Simulation summary

Within r²SCAN on HSE06 geometries, the C-Hf pair (C_{N}–Hf_{Al}) in AlN (charge -1, spin 1/2, about Cs symmetry, nucleus: Al with 1 C at 1.90 Å and 3 N at 1.90 to 1.91 Å, 3.22 Å from the atom with the most spin) is found to have a ²⁷Al quadrupolar coupling constant of -7.05 MHz and a net unpaired spin inside the atomic Voronoi polyhedron of 0.007 electrons.